Task: estimate the PBEsol on HSE06 geometries result for a Ga dangling bond (backed by two As and one O) (charge +1; 1.1 Å into the GaAs from the interface; nearest its centre are Ga at 0.0 Å, O at 1.9 Å and As at 2.3 Å) in a stack of Ga-terminated GaAs(001) capped with Al2O3 (remark: atoms' shifts narrowly missed their lab check; one small model of the interface).
Answer: initial-state Ga 2p binding energy shift due to the defect, for a single atom 0.0 Å from the defect centre 0.99 eV, initial-state O 1s binding energy shift due to the defect, for a single atom 1.9 Å from the defect centre 0.61 eV, initial-state As 3d binding energy shift due to the defect, for a single atom 2.3 Å from the defect centre 0.46 eV, initial-state As 3d binding energy shift due to the defect, for a single atom 2.4 Å from the defect centre 0.53 eV, initial-state Al 2p binding energy shift due to the defect, for a single atom 3.2 Å from the defect centre 0.39 eV and initial-state Ga 2p binding energy shift due to the defect, for a single atom 3.2 Å from the defect centre 0.28 eV